## Y2Sc5Ni2 (Cmce)
r2SCAN results
minimum Ni–Ni interatomic distance: 2.30 Å
nearest-neighbour bond length d(Sc–Ni): 2.57 Å
minimum Y–Y interatomic distance: 3.36 Å

## CaZr2F10 (C2/c)
r2SCAN results
nearest-neighbour bond length d(Zr–F): 1.99 Å
nearest-neighbour bond length d(Ca–F): 2.26 Å

## V11Fe (Immm)
r2SCAN results
nearest-neighbour bond length d(V–Fe): 2.53 Å
minimum V–V interatomic distance: 2.56 Å

## BaHI3O9 (P21/c)
r2SCAN results
nearest-neighbour bond length d(H–O): 0.98 Å
nearest-neighbour bond length d(I–O): 1.80 Å
nearest-neighbour bond length d(Ba–O): 2.70 Å